Calculations on an In atom (bonded to 6 O; to 5 O without the defect; 3.36 Å from the defect) at an O vacancy with one H 3.7 Å away (charge -1; as H on metal; the missing O was bonded to 1 In and 2 Zn; the metals nearest to the vacant site are Zn at 1.7 Å, In at 1.8 Å, Zn at 1.8 Å, Zn at 3.0 Å and In at 3.4 Å) in indium zinc oxide (amorphous, 2 In per 1 Zn) with LAK on r2SCAN geometries (remark: such values missed their lab check, which had only other elements; a learned potential made the glass; it may ionize in a larger cell; metals trap two of the electrons, and in HSE06 such forms are almost never as stable as charge +1) yield a ¹¹⁵In quadrupole coupling C_Q (eQV_zz/h) of -168 MHz.